We ran DFT-r2SCAN on CdZn<sub>4</sub>Se<sub>3</sub>Te<sub>2</sub> in No. 44 and found that its electron effective mass is 0.11 m_0.
We ran DFT-PBEsol on In4SbPBi2 in I-4 and found that its Hill shear modulus is 18.91 GPa, its isotropic Young's modulus in the Voigt–Reuss–Hill (VRH) scheme is 49.53 GPa, its highest phonon frequency at q = 0 for the cell used in the calculation is 288.7 1/cm, its energy relative to the composition-weighted average of In<sub>2</sub>SbBi and In<sub>2</sub>PBi in their I-42d forms is 6.347 meV atom⁻¹, its Poisson's ratio (Hill) is 0.310 and its polycrystalline longitudinal sound velocity is 3.278 km/s.
We ran TPSS on Ir<sub>4</sub>As<sub>4</sub>Te<sub>3</sub>Se in No. 146 and found that its computed energy gap is 0.85 eV.
We ran DFT-PBEsol on Zn4Sn2TeSe5 in C2/m and found that its compression modulus is 67 GPa.
When ordered AlAs<sub>0.4</sub>Sb<sub>0.6</sub> in No. 119 (-1% biaxial strain in the (001) plane) is calculated with DFT-PBEsol (remark: without LO-TO splitting), the highest optical phonon frequency at Γ is 358 1/cm.
When zincblende GaN (+3% shear strain between [110] and [001]) is calculated with DD-r²SCANH+SOC, the computed energy gap is 3.36 eV. In the lab, unstrained GaN (zincblende, F-43m) shows a band gap of 3.3 eV (0 K, direct).
We ran rMS-RPBEl on Ta<sub>3</sub>In in No. 123 and found that its mean atomic volume is 18.6 Å³/atom.
We ran LDA (VWN) on LaN in No. 194 (on the lattice of YN) and found that its computed energy gap is 0.00 eV.